Simulation summary

compound & space group & theory & result \\
\hline
CsLiUSe3 & Cmcm & r2SCAN+rVV10 shifted to the HSE06 gap & refractive index at 589 nm (along a) 2.40; refractive index at 589 nm (along b) 2.15; refractive index at 589 nm (along c) 2.44 \\
GeTe2 & I-42d & r2SCAN shifted to the HSE06 gap with spin–orbit coupling & refractive index at 589 nm (across c) 3.86; refractive index at 589 nm (along c) 3.52 \\
BaGa2SnSe6 & C2/c & r2SCAN+rVV10 shifted to the HSE06 gap & refractive index at 589 nm (along b) 2.70; refractive index at 589 nm (along c) 2.90; refractive index at 589 nm (perpendicular to the bc plane) 3.10 \\
C13H9CoNO5 & C2/c & r2SCAN+rVV10 shifted to the HSE06 gap & refractive index at 589 nm (along c) 1.73; refractive index at 589 nm (along b) 1.76; refractive index at 589 nm (perpendicular to the bc plane) 1.86 \\
Eu(NH3)2(BH4)2 & Pbcn & r2SCAN+rVV10 shifted to the HSE06 gap & refractive index at 589 nm (along a) 1.64; refractive index at 589 nm (along b) 1.66; refractive index at 589 nm (along c) 1.61 \\
Tl2CrZr2Se6 & C2/m & r2SCAN+rVV10 shifted to the HSE06 gap & refractive index at 589 nm (at 8° from a) 2.75; refractive index at 589 nm (along b) 3.18; refractive index at 589 nm (nearly perpendicular to the ab plane) 3.19 \\
ordered MgHf0.5Zr0.5N2 & P2/m & r2SCAN shifted to the HSE06 gap & refractive index at 589 nm (perpendicular to the bc plane) 2.66; refractive index at 589 nm (along b) 2.91; refractive index at 589 nm (along c) 2.91 \\
LaAlNpO6 & P-31c & r2SCAN shifted to the HSE06 gap & refractive index at 589 nm (across c) 2.11; refractive index at 589 nm (along c) 2.00 \\
CsLaCo2Br8 & R-3 & r2SCAN+U+rVV10 shifted to the HSE06 gap & refractive index at 589 nm (across c) 1.87; refractive index at 589 nm (along c) 1.91 \\
KCdRuCl6 & P312 & r2SCAN+rVV10 shifted to the HSE06 gap & refractive index at 589 nm (across c) 2.02; refractive index at 589 nm (along c) 1.82 \\
WSiO5 & C2/c & r2SCAN shifted to the HSE06 gap & refractive index at 589 nm (perpendicular to the bc plane) 2.10; refractive index at 589 nm (along b) 2.10; refractive index at 589 nm (along c) 2.29 \\
MgCr2(PO4)2 & P-1 & r2SCAN+U shifted to the HSE06 gap & refractive index at 589 nm (at 44° from b) 1.69; refractive index at 589 nm (at 20° from a) 1.71; refractive index at 589 nm (at 34° from c) 1.73 \\